GeSi2O6 (space group C222) (+0.5% biaxial strain in the (001) plane) was studied in PBE, where its calculated band gap equals 4.58 eV.
Within PBEsol, HfCrN2 (space group P4/mmm) is found to have a calculated band gap of 0.00 eV.
MnCl2 (space group C2/m) was studied in PBE0, where its calculated band gap equals 5.63 eV.
Within mBJ, AlGaY2N4 (space group Pmm2) is found to have a calculated band gap of 2.10 eV.